DFT-r2SCAN predicts that Ba9Sr4Ca2 (P-3m1) has a mean atoms-in-molecules (AIM) charge on Ba of 0.27 e, a mean atoms-in-molecules (AIM) charge on Sr of -0.07 e and a mean atoms-in-molecules (AIM) charge on Ca of -1.07 e.
r2SCAN+U predicts that CaLaFeVO6 (Pc, monoclinic) has a mean atoms-in-molecules (AIM) charge on Ca of 1.61 e, a mean atoms-in-molecules (AIM) charge on La of 2.16 e, a mean atoms-in-molecules (AIM) charge on Fe of 1.91 e, a mean atoms-in-molecules (AIM) charge on V of 2.21 e and a mean atoms-in-molecules (AIM) charge on O of -1.31 e.
r2SCAN+rVV10 predicts that Rb2ThCl8 (C2/m, monoclinic) has a mean atoms-in-molecules (AIM) charge on Rb of 0.89 e, a mean atoms-in-molecules (AIM) charge on Th of 2.63 e and a mean atoms-in-molecules (AIM) charge on Cl of -0.55 e.
DFT-r2SCAN gives Li3Zn2SbO6 (C2/m) a mean atoms-in-molecules (AIM) charge on Li of 0.91 e, a mean atoms-in-molecules (AIM) charge on Zn of 1.32 e, a mean atoms-in-molecules (AIM) charge on Sb of 2.99 e and a mean atoms-in-molecules (AIM) charge on O of -1.39 e.
r2SCAN+rVV10 predicts that Rb3La3ZrTe8 (R-3m) has a mean atoms-in-molecules (AIM) charge on Rb of 0.79 e, a mean atoms-in-molecules (AIM) charge on La of 1.75 e, a mean atoms-in-molecules (AIM) charge on Zr of 1.88 e and a mean atoms-in-molecules (AIM) charge on Te of -1.19 e.
DFT-r2SCAN gives Fe3Ni (Pm-3n) a mean atoms-in-molecules (AIM) charge on Fe of 0.18 e and a mean atoms-in-molecules (AIM) charge on Ni of -0.55 e.
r2SCAN+rVV10 gives CoIrBi6 (C2/m, monoclinic) a mean atoms-in-molecules (AIM) charge on Co of -0.17 e, a mean atoms-in-molecules (AIM) charge on Ir of -0.81 e and a mean atoms-in-molecules (AIM) charge on Bi of 0.16 e.
DFT-r2SCAN predicts that TbAu2Si2 (I4/mmm) has a mean atoms-in-molecules (AIM) charge on Tb of 1.68 e, a mean atoms-in-molecules (AIM) charge on Au of -0.94 e and a mean atoms-in-molecules (AIM) charge on Si of 0.10 e.
DFT-r2SCAN predicts that RuCu5Zn6 (Immm) has a mean atoms-in-molecules (AIM) charge on Ru of -0.57 e, a mean atoms-in-molecules (AIM) charge on Cu of -0.13 e and a mean atoms-in-molecules (AIM) charge on Zn of 0.20 e.
DFT-r2SCAN predicts that HoRuB2 (Pnma) has a mean atoms-in-molecules (AIM) charge on Ho of 1.57 e, a mean atoms-in-molecules (AIM) charge on Ru of -0.38 e and a mean atoms-in-molecules (AIM) charge on B of -0.60 e.
DFT-r2SCAN gives V4Cr2C3S3 (C2/c, monoclinic) a mean atoms-in-molecules (AIM) charge on V of 1.46 e, a mean atoms-in-molecules (AIM) charge on Cr of 1.29 e, a mean atoms-in-molecules (AIM) charge on C of -1.69 e and a mean atoms-in-molecules (AIM) charge on S of -1.12 e.
DFT-r2SCAN gives Zr3Zn3Al2 (Cmcm, orthorhombic) a mean atoms-in-molecules (AIM) charge on Zr of 1.29 e, a mean atoms-in-molecules (AIM) charge on Zn of -1.60 e and a mean atoms-in-molecules (AIM) charge on Al of 0.46 e.